Computed values

| crystal | functional | remark | result |
|---|---|---|---|
| single manganese adatom on a bare TiC(100) surface | r2SCAN+rVV10 | functionals disagree on its spin | dTS(ad–C), shortest, lowest-barrier hop 2.19 Å; zTS − z_top(clean) for the lowest-barrier hop 1.92 Å; QTAIM (Bader) charge at the saddle point of the lowest-barrier hop 0.61 e; magnitude of the Hirshfeld atomic spin population N↑ − N↓ of the adatom at the easiest hop's saddle point 4.98 μ_B |
| Ti adatom on graphene, biaxial tensile strain ε = 1.5%, single-adatom limit | r2SCAN+rVV10 | - | closest C separation at the energetically most favourable adsorption site 2.35 Å; adsorption height at the most stable site, measured from the clean surface's topmost atom 1.83 Å; q_Bader at the most stable adsorption site 0.91 e; magnitude of the adatom's Hirshfeld magnetic moment (spin only) at the lowest-energy site 2.53 μ_B |